Simulation summary

Within HSE, Mg5SeS4 (I4/mmm) is found to have an E_form of -1.54 eV per atom.